Calculations on Si(nPr)(OMe)3 adsorbed on bare Ru(0001) (coverage 0.63 per nm², intact) with rev-vdW-DF2 yield a shortest O(adsorbate)-Ru(surface) bond length of 2.26 Å.